Simulation summary

We ran DFT-r2SCAN on Pd2Si (P-62m) (Fe2P-type structure, in shear on (0001) along [-12-10], other stresses relaxed) (remark: this method missed its lab check) and found that its ideal shear strength (first maximum of the true stress) is 10.0 GPa and its τ_ideal/G is 0.097.
We ran PBEsol on HSE06 geometries on Ge on La's site next to a vacancy of La in hexagonal La2O3 (P-3m1) (charge -1, spin 1/2, about C1 symmetry, nucleus: La with 7 O at 2.28 to 2.88 Å, 2.88 Å from the atom with the most spin) (remark: this charge is never the stable one) and found that its Voronoi atomic spin population ρ is -0.004 electrons.
When gaseous CrCp(OH) (name: (cyclopentadienyl)(hydroxo)chromium) is calculated with PBE0-D3(BJ)//ωB97X-D3(BJ) (remark: not checked against measurements), the ionisation energy (vertical) is 6.91 eV, the adiabatic ionization potential is 6.44 eV, the electron affinity E(optimized neutral) − E(optimized anion) is 0.60 eV and the vertical photodetachment energy of the anion is 1.21 eV.
When a Cl atom (bonded to 2 Al of the surface) of reacted Si2Cl6 (split into Cl4Si2 (on Al and N) and 2 × Cl (on Al)) on bare AlN(10-10) (coverage 1.08 per nm²) is calculated with PBEsol ΔSCF on r2SCAN+rVV10 geometries (remark: not checked against measurements; other products may be lower), the Cl 2p3/2 binding energy shift relative to Cl bonded to Si in gas-phase Si2Cl6 is -1.95 eV.
We ran r2SCAN+rVV10//rev-vdW-DF2 on the reaction RhF4* → RhF3* + F* on Al/Rh-terminated RhAl(110) precovered with 7.9 C per nm² (1.01 nm² cell) (remark: the same calculation in rev-vdW-DF2 missed its lab check on clean surfaces' barriers; the surface itself rearranges; a bond is so stretched that an adsorbate may be little more than its pieces; the layer rearranges into a lower form than its reference; an adsorbed state may be short-lived; the layer rearranges into a higher form than its reference, and a lower one may exist; the layer has a lower arrangement that the search missed; counts from the reactant's rearranged layer; may include a further rebuilding of the surface; the layer is metastable; no saddle was found on the path; further bonds break past the saddle) and found that its energy at the proposed path's maximum minus that of the non-interacting adsorbed products is 1.85 eV.
We ran ωB97M-V/C-PCM//B3LYP-D4 on the breaking of the Zr-O bond in a cluster model of ZrO2, ZrF3-OZr(OH)3, by aqueous H2O2 along a pathway that preserves the latter's O-O bond (3 additional explicit H₂O, etchant at 1 mol L⁻¹, path starting with binding of the new group at the metal center) (remark: this method missed its lab check; includes the metal's uptake of water; the metal may hold too few waters; forms with a further bridge, which can be much lower, were left out) and found that its Gibbs energy change ΔG for forming the prereaction complex from the separated reactants at 25 °C is -123.1 kJ/mol, its Gibbs free energy of the first transition state (Zr-O bond formation) relative to the separated reactants at 25 °C is -91.9 kJ/mol, its relative free energy ΔG of IM1 at 25 °C (bond still intact, new ligand other than water at the metal centre, separated reactants taken as zero) is -144.1 kJ/mol, its Gibbs energy ΔG of transition state 2 (transfer of hydrogen) relative to the infinitely separated reactants at 25 °C is -143.7 kJ/mol and its Gibbs energy of the 2nd intermediate with respect to the infinitely separated reactants at 25 °C (bond retained, new group other than water coordinated to the metal) is -170.6 kJ/mol.
When the reaction SiH3* → SiH2* + H* on Ru/Si-terminated CsCl-type RuSi(110) precovered with 14.4 Si per nm² (surface cell area 0.97 nm²) is calculated with RPBE//rev-vdW-DF2 (remark: the barrier may be too high, as the path starts above the reactants' lowest state), the ΔEa,app (covered − clean), with gas-phase reference states is 1.10 eV.
When the aqueous oxidation of the Ge-Ge bond of Ge(GeH3)(OH)2-GeH3 (a cluster model of germanium) by Br2 (3 further explicit waters, etchant at 1 mol/L, one-step oxidation) is calculated with ωB97M-V/C-PCM//B3LYP-D4 (remark: this method missed its lab check), the Gibbs energy change ΔG for forming the prereaction complex from the separated reactants at 25 °C is 21.0 kJ/mol, the GTS − G_reactants (separated reactants) for making 2 Ge-Br bonds and breaking Ge-Ge and Br-Br, at 25 °C is 82.9 kJ/mol and the ΔG of the product complex vs. separated reactants (25 °C) is -227.4 kJ/mol.
When an O atom (neighbours Ga at 1.86 Å (which has 4 O), Ga at 1.90 Å (5 O), In at 2.07 Å (5 O); 3.8 Å from the defect) at an O vacancy (charge 0; the missing O was bonded to 1 In and 2 Ga; nearest metals Ga at 1.7 Å, In at 1.8 Å, Ga at 2.4 Å, Ga at 3.4 Å and Ga at 3.4 Å) in In-Ga-O in the amorphous phase (In:Ga at. ratio 1:2) (1 eV broadening, energies calibrated against the measured ZnO peak) is calculated with r2SCAN with a full core hole (remark: such values missed their lab check; a learned potential made the glass; it may ionize in a larger cell), the oxygen K-edge XAS onset (0.25 Mb cross-section threshold) is 532.68 eV, the O K-edge XAS centroid (528–548 eV) is 538.88 eV and the photon energy at the only peak of the oxygen K-edge X-ray absorption spectrum is 536.4 eV.
When the C-O pair (interstitial C and interstitial O) in W (Im-3m) (108-site supercell, 2.95 Å apart, sharing 1 host neighbour, C beside 6 W, O beside 4 W) is calculated with PBEsol on rescaled r2SCAN geometries (remark: not checked against measurements; the interaction reaches far, so further shells and periodic images may matter), the pair binding energy (positive when binding is favorable) is 0.408 eV.
When C bound to the O vacancy in iridium(IV) oxide (P42/mnm) (C coordinated by 3 Ir and 1 O) is calculated with PBEsol on rescaled r2SCAN geometries (remark: not checked against measurements), the binding energy Eb between the vacancy and the C interstitial (zero-point vibrations omitted, positive if binding is favourable) is 4.33 eV and the energy released when the vacancy captures an interstitial C atom (positive if exothermic, with r²SCAN zero-point correction) is 4.35 eV.
When a Re-on-Hf substitution (Re(Hf)) in hafnium zirconate (Cmmm) is calculated with DFT-r2SCAN, the d_min(Re–O), q = -3 is 2.04 angstrom and the displacement of Re from the lattice site in charge state -3 is 0.24 angstrom.
When a surface O atom (bonded to 2 Zn, and to Hf of the adsorbate; accepting an H bond from O; 1.7 Å below the adsorbate-free surface's top heavy atom) beside the adsorbed product of the step O-H* + O-Hf(NMe2)3* → (O)2Hf(NMe2)2* + HNMe2 (earlier: Hf(NMe2)4 binds at O-H and loses NMe2 as HNMe2) on amorphous InGaZnO4 with 6.9 OH per nm² (coverage 0.86 per nm²) is calculated with r2SCAN+rVV10 (remark: one small patch, and a learned potential made the glass; the surface is metastable, as it has a lower form; the product may have lower forms), the d_min(O–Zn) is 1.97 angstrom, the length of the longest oxygen–zinc bond is 2.00 angstrom, the bond length between surface O and adsorbate Hf is 2.03 angstrom and the H···A contact length of the accepted hydrogen bond (D = O) is 2.06 angstrom.
We ran r2SCAN+rVV10 on the band of the rock of CH3 bonded to Si (mixed with the antisymmetric Si-C stretch of CH3 bonded to Si; the 3rd highest in wavenumber of 3 such; 2 modes per cell) at the reacting site after the step SiMe3(NMe2) → SiMe3* + NMe2* on α-quartz SiO2(0001), bare and siloxane-reconstructed (cell area 1.4 nm²) (remark: such values missed their lab check in r2SCAN+rVV10; the product may have lower forms) and found that its harmonic wavenumber of the lowest mode in the band is 660 cm-1 and its ν̃_harm of the band's highest-wavenumber component is 692 cm-1.
When the etch reaction LaF3(s) + PEt3(g) → LaF3(PEt3)(g) of bulk solid LaF3 (P-3c1) is calculated with rev-vdW-DF2//r2SCAN+rVV10 (remark: only r2SCAN+rVV10 has a lab check's verdict), the overall reaction energy per removed atom is 3.02 eV.
When the reaction Rh(EtCp)(chd)* → Rh(cyclo[C(CHCH3)CHCHCHCH])(chd)* + H* on Rh(111) precovered with 7.6 CO per nm² (1.57 nm² cell, chd: 1,3-cyclohexadiene) is calculated with harmonic transition-state theory on optB88-vdW//rev-vdW-DF2 (remark: the same calculation in rev-vdW-DF2 missed its lab check on clean surfaces' barriers; any barrier to entering the layer is left out; may be too fast, as any rise to the separated fragments isn't counted), the log10 of the unblocked reaction probability per gas-surface encounter at 300 °C (no blocking by the layer) is 0.0.
We ran ωB97X-D3(BJ) on the product complex of the gas-phase protolysis Co(EtCp)2 + N2H4 → Co(NH2NH)(EtCp) + EtCpH (doublet; EtCpH: 1-ethylcyclopentadiene) and found that its Co–C separation for the bond that undergoes scission in the reaction is 3.79 angstrom, its Co-C Mayer bond order (bond broken by the reaction) is 0.00, its H–N separation for the bond that undergoes scission in the reaction is 2.50 angstrom, its H-N Mayer bond order (bond broken by the reaction) is 0.00, its Co–N distance (bond formed in the reaction) is 1.85 angstrom and its Mayer bond order of the Co–N bond formed in the reaction is 1.40.
When the etch step (*Si)2(*SiCl)SiCl + Cl(g) → (*Si)2SiCl2 + *SiCl• (Cl• breaking the Si-Si dimer bond; biaxially strained by +2%) on Si(100)(2×1)-Cl, one Cl atop each dimer atom (1.23 nm² surface cell) is calculated with HSE06-D3(BJ)//r2SCAN+rVV10 (remark: not checked against measurements; the product isn't quite the equation's; without the halogen atom's spin-orbit coupling), the ΔE_rxn (separated reactants → product, most favourable site found) is -1.81 eV.
We ran PBE0-D3(BJ)//ωB97X-D3(BJ) on the gas-phase ion-pair formation e⁻ + MnCp(CO)2(NCMe) → Mn(CO)2(NCMe)⁺ (rearranged) + Cp⁻ + e⁻ (NCMe: acetonitrile) (remark: not checked against measurements) and found that its thermochemical threshold Eth(0 K) is 7.38 eV.
When the Al–Li complex (Al(Mg)–Li(Mg)) in rock-salt magnesium monoxide (most favourable atomic arrangement for each defect charge) is calculated with DFT-HSE06 (remark: the supercell may bias an open shell's anisotropy; not checked against measurements), the CTL (+1/0) referenced to the valence band edge, cell volume changed hydrostatically by -1.5% is 0.039 eV, the CTL (+1/0) referenced to the valence band edge, cell volume changed hydrostatically by +1.5% is 0.080 eV, the thermodynamic transition level +1/0 above the valence band edge for +2% biaxial strain on (001), in the most stable defect orientation is 0.076 eV, the Fermi level above EV at which the stable charge state changes between +1 and 0, for the lowest-energy defect orientation at -1% strain under uniaxial stress along [110] is 0.019 eV and the Fermi level above EV at which the stable charge state changes between +1 and 0, for the lowest-energy defect orientation at +1% strain under uniaxial stress along [110] is 0.034 eV.
When vacancy-mediated migration of vanadium in AlOs (Pm-3m) (at an Al lattice site with a paired Al vacancy, rich limits bounded by the pure elements or by spontaneously forming vacancies, no competing compounds included) is calculated with PBEsol on r2SCAN geometries (remark: the same calculation in r2SCAN missed its lab check; a lower, disordered structure isn't counted; diffusion in real samples may be far faster), the Os-rich activation energy for diffusion via equilibrium vacancies is 6.95 eV and the Al-rich activation energy for diffusion via equilibrium vacancies is 7.66 eV.
When Sc-doped polar orthorhombic HfO2 (Pca2₁) with Sc on 6.25% of cation sites and charge-compensating vacancies on 1.56% of O sites ((001) film, +2% biaxial strain, Hf30Sc2O63 SQS cell, homogeneous polarization switching via Pbcm with O crossing the cation planes) is calculated with DFT (LDA) (remark: the same calculation in r2SCAN+rVV10 missed its lab check; real films switch at far lower fields), the theoretical intrinsic coercivity from the steepest slope of the polarization-reversal path, forward is 17.6 MV/cm and the Ec,int from the path's maximum slope, backward direction is 17.4 MV/cm.
When the reaction Ti(CH3)2Cp2* + H* → Ti(CH3)2(Cp)* + CpH* on Si-terminated TiSi(210) (axes b < c < a) is calculated with r2SCAN+rVV10//rev-vdW-DF2 (remark: the same calculation in rev-vdW-DF2 missed its lab check; the path may rise further; only an estimate, as no saddle converged), the barrier height from the separately adsorbed reactants is 1.46 eV.
When polar orthorhombic (Pca21) ZrO2 with Ce on 12.5% of the cation sites ((001) film at +2% biaxial strain, one quasi-random Zr28Ce4O64 cell, uniform polarization reversal with oxygen crossing the cation planes, through Pbcm) is calculated with r2SCAN+rVV10, the average anion displacement relative to the cations is 0.788 angstrom and the path-averaged dynamical charge of the anion is -2.09 e.
We ran RPBE on rescaled r2SCAN geometries on O migration by the interstitial mechanism in ZrB2 (P6/mmm) (remark: not checked against measurements) and found that its migration energy Em within the (001) plane excluding ZPE is 1.01 eV and its Em in the (001) plane (incl. r2SCAN ZPE) is 0.97 eV.
When HCHO on Ir(111) with 7.8 preadsorbed Cl atoms per nm² (surface cell area 1.03 nm²) is calculated with rev-vdW-DF2 (remark: the layer rearranges into a higher form than its reference, and a lower one may exist; an adsorbed state may be short-lived; the search may have missed a lower arrangement of the layer), the net Bader charge of the adsorbate is 0.01 e, the work function change upon adsorption, ΔΦ is -0.60 eV and the top harmonic vibrational frequency of the adsorbed species is 3083 cm-1.
When a rutile TiO2/ZrO2 (100) superlattice (7 + 1 cation layers per period, relaxed at zero stress, P2) is calculated with r2SCAN+rVV10 (remark: not checked against measurements; the rutile cell can't hold a distortion that may lower it), the average Ti bond length is 1.961 angstrom, the minimum first-shell bond length R_min of Ti is 1.930 angstrom, the effective number of nearest neighbors around Ti is 6, the maximum Ti displacement from the ideal position is 0.14 angstrom, the average Zr bond length is 2.067 angstrom and the minimum first-shell bond length R_min of Zr is 2.047 angstrom.
When a Mo-on-Si substitution (Mo(Si)) in silicon carbodiimide nitride (Aea2) is calculated with DD-RSH-CAM (remark: less sure for a partly filled d or f shell; the carriers may be the host's own; a charge may not be stable), the (2−/−) thermodynamic transition level above the valence band edge is 6.11 eV, the (2−/−) thermodynamic transition level below the conduction band edge is 1.35 eV, the (4−/2−) thermodynamic transition level above the valence band edge is 7.14 eV and the (4−/2−) thermodynamic transition level below the conduction band edge is 0.31 eV.
When the Ti–H complex (Ti(Hf)–H(i)) in zircon-type hafnium(IV) silicate (charge 0, spin 1/2, about C1 symmetry, nucleus: Si with 4 O at 1.60 to 1.69 Å, 3.86 Å from the atom with the most spin) is calculated with DD-PBE0 on HSE06 geometries (remark: the isotropic part lacks core polarization), the A_iso(²⁹Si) is -1.42 MHz and the silicon-29 dipolar hyperfine coupling constant (A∥ − A_iso)/2 is -0.34 MHz.
When randomly placed Zr atoms on Mo sites in Mo (Im-3m) (3.0 per 100 lattice sites) is calculated with DFT-PBEsol, the mass density is 10.4 g/cc and the volume change relative to the perfect crystal with the same number of lattice sites (uncertainty at least 0.5 percentage points) is 0.9 %.
When Ga(C6H5N3)2(H2O)4³⁺ (aq) (octahedral, singlet, ligand bound by 2 ring N, protonated at ring N ×2; ligand, in any protonation state: benzotriazole) is calculated with B3LYP-D4/C-PCM with 12 explicit outer waters, the average distance from gallium to the nitrogen donor in the ligand's ring is 2.051 angstrom, the mean Ga–O(H2O) bond length is 2.013 angstrom, the number of H-bonds donated by the solute to the outer waters is 9 and the number of H-bonds accepted from outer-shell waters is 1.
When the gas-phase electron-impact dissociative ionization e + SnF4(PH3) → SnF4⁺ + PH3 + 2e is calculated with CCSD(T)//ωB97X-D3(BJ) (remark: not checked against measurements), the thermochemical threshold Eth(0 K) is 14.87 eV.